Calculated properties

With DFT (PBEsol), we obtain for ScInN2 (C2/m) a lattice parameter along the a axis of 10.69 Å, a lattice parameter b of 3.231 Å, a cell length c of 9.113 Å, a mass density of 6.590 g/cm^3, an average nearest-neighbor distance of 2.239 Å and a conventional-cell β of 115.5 degrees.
With DFT (PBE), we obtain for Ba3Ge12Ni4Si4 (I4/mmm) a lattice parameter along the a axis of 6.281 Å and a cell length c of 22.91 Å.
Calculations on ordered CoGe0.625Si0.375 (R3) (under 6 GPa pressure) with DFT (PBE) yield a lattice parameter along the a axis of 6.368 Å, a cell length c of 15.70 Å, a mass density of 8.302 g/cm^3, an average nearest-neighbor distance of 2.329 Å, a min. Co–1NN distance of 2.307 Å and a longest Co bond length in the first coordination shell of 2.862 Å.
With PBE+D3(BJ), we obtain for BiBr2N2V (Amm2) a lattice parameter along the a axis of 10.80 Å, a lattice parameter b of 3.351 Å, a cell length c of 5.763 Å, a mass density of 7.130 g/cm^3 and an average nearest-neighbor distance of 2.435 Å.
With DFT (r2SCAN), we obtain for BaPbZrNbO6 (P4mm) (at 5 GPa) a lattice parameter along the a axis of 4.094 Å, a cell length c of 8.199 Å, a mass density of 7.547 g/cm^3, an average nearest-neighbor distance of 2.196 Å and a mean distance between the niobium site and the 6 closest atoms of 2.035 Å.
With DFT (PBEsol), we obtain for ZrSiO4 (P-3m1) a lattice parameter along the a axis of 5.515 Å, a cell length c of 10.24 Å, a mass density of 2.257 g/cm^3 and an average nearest-neighbor distance of 1.746 Å. Measurements on ZrSiO4 (zircon, I41/amd) find a density of 4.7 g/cm³ (mineral).
Calculations on O5Sb2 (P21/c) ((100) in-plane biaxial strain of -1.6%) with DFT (r2SCAN) yield a lattice parameter along the a axis of 9.908 Å, a lattice parameter b of 4.770 Å, a cell length c of 7.092 Å, a mass density of 6.833 g/cm^3, an average nearest-neighbor distance of 1.929 Å and a min. O–1NN distance of 1.877 Å. Experimentally, unstrained O5Sb2 (C2/c) has a density of 6.7 g/cm³.
With DFT (PBEsol), we obtain for Co2FeNi3 (C2/m) (under 10 GPa pressure) a lattice parameter along the a axis of 7.788 Å, a lattice parameter b of 3.399 Å, a cell length c of 4.883 Å, a mass density of 9.557 g/cm^3, an average nearest-neighbor distance of 2.398 Å and a min. Ni–1NN distance of 2.402 Å.
With DFT (PBEsol), we obtain for Ge3Si3N8 (P-6) (+3% biaxial strain in the (0001) plane) a lattice parameter along the a axis of 8.068 Å, a cell length c of 2.961 Å, a mass density of 4.120 g/cm^3, an average nearest-neighbor distance of 1.792 Å, a min. Si–1NN distance of 1.768 Å and a longest Si bond length in the first coordination shell of 1.779 Å.
With DFT (PBE), we obtain for Zr5TiCr4Ga6 (Amm2) a lattice parameter along the a axis of 5.179 Å, a lattice parameter b of 13.40 Å and a cell length c of 7.857 Å.
Calculations on BiNaO6Ti2 (P4mm) (under 4 GPa pressure) with DFT (LDA) yield a lattice parameter along the a axis of 5.359 Å, a cell length c of 3.943 Å, a mass density of 6.214 g/cm^3, an average nearest-neighbor distance of 1.952 Å and a minimum nearest-neighbour distance for Bi of 2.302 Å. In experiments on Na0.5Bi0.5TiO3 (alloy, rhombohedral perovskite, R3c) at ambient pressure, the density is 6.01 g/cm³ (ceramic, X-ray density, powder XRD Rietveld).
With PBE+U, we obtain for Mn3O8SiSn3 (Cmc21) a lattice parameter along the a axis of 7.309 Å, a lattice parameter b of 12.43 Å and a cell length c of 13.02 Å.
Calculations on SnGeSiN4 (Pm) (+1.5% biaxial strain in the (100) plane) with DFT (PBE) yield a lattice parameter along the a axis of 8.150 Å, a lattice parameter b of 3.194 Å, a cell length c of 8.391 Å, a mass density of 4.831 g/cm^3, an average nearest-neighbor distance of 1.834 Å and a min. Sn–1NN distance of 2.001 Å.
Calculations on Cu5MgO6 (P3m1) with DFT (PBE) yield a lattice parameter along the a axis of 3.205 Å, a cell length c of 15.89 Å, a mass density of 5.146 g/cm^3 and an average nearest-neighbor distance of 1.955 Å.
With DFT (r2SCAN), we obtain for CsGaO2 (Fd-3m) a lattice parameter along the a axis of 8.434 Å, a mass density of 5.196 g/cm^3, an average nearest-neighbor distance of 2.244 Å, a min. Cs–1NN distance of 3.496 Å and a longest Cs bond length in the first coordination shell of 3.652 Å.
With PBE+U, we obtain for Cr4Mn3O12Pb (Im-3) a lattice parameter along the a axis of 7.517 Å.